{"compound": "CuAgRhI6 (copper silver rhodium iodide)", "space_group": "R3", "method": "LDA", "remark": "doubtful: it includes the strain energy of another functional's geometry", "energy of mixing from Cu2RhI6 and Ag2RhI6 in the R-3 structure [meV/atom]": 3.481}